## Al self-diffusion along the Σ19 (331)[1-10] symmetric tilt grain boundary in fcc Al
DFT-PBEsol results
remark: the same calculation in r2SCAN missed its lab check; may depend on the cell's width
aluminum self-interstitial migration barrier, [11-6] direction: 0.55 eV